Computed values

Formula  Space group  Functional  Vibrational free energy (50 K) [meV/atom]  Vibrational free energy (100 K) [meV/atom]  Vibrational free energy (200 K) [meV/atom]  Vibrational free energy (298 K) [meV/atom]  Vibrational free energy (600 K) [meV/atom]  Vibrational free energy (1000 K) [meV/atom]
NpPS₄  #142  r²SCAN  45  41  24  -2  -122  -339
Bi2CuIrO8  Cmmm  r²SCAN  58  56  44  25  -73  -259